Computed values

1. amorphous InGaZnO4, O atom (bonded to 2 In and 2 Zn; 3.18 Å from the defect) at an O vacancy (charge 0; the missing O was bonded to 1 In, 1 Ga and 2 Zn; nearest metals Ga at 1.5 Å, Zn at 1.7 Å, In at 2.3 Å, Zn at 2.6 Å and Zn at 3.3 Å): HSE06 on r2SCAN geometries (remark: such values missed their lab check; a learned potential made the glass; the sign means little, as η is near 1) quadrupole coupling C_Q of ¹⁷O -2.07 MHz